With transition-state theory on optB88-vdW//r2SCAN+rVV10 (no better than guessing on published processes), we obtain for the initial uptake of HfCl4 after the inhibitor diethyl sulfide (100 Pa; a layer with a one-molecule gap in each cell wherever it stays) on pristine Cu(111) compared to a-HfO$_{2}$ with a surface OH density of 6.7 per nm² (precursor at 10 Pa) (remark: r2SCAN+rVV10 missed its lab check on sticking probabilities; first steps on ideal surfaces, not a film's selectivity; one patch of a glass that a learned potential made; the limits are for a further step that takes 1 s or no time; this approach missed its lab check on selectivity; uptake on Cu(111) is rough; uptake on HfO2 may be too high) a lower bound on the orders of magnitude by which uptake is faster on Cu(111) than on HfO$_{2}$ at 150 °C of -8.1, a lower bound on the orders of magnitude by which uptake is faster on Cu(111) than on HfO$_{2}$ at 250 °C of -9.6, a lower bound on the orders of magnitude by which uptake is faster on Cu(111) than on HfO$_{2}$ at 350 °C of -10.6, an upper limit of the common logarithm of the uptake rate on Cu(111) divided by that on HfO$_{2}$, 150 °C of 0.0, an upper limit of the common logarithm of the uptake rate on Cu(111) divided by that on HfO$_{2}$, 250 °C of 0.0 and an upper limit of the common logarithm of the uptake rate on Cu(111) divided by that on HfO$_{2}$, 350 °C of 0.0.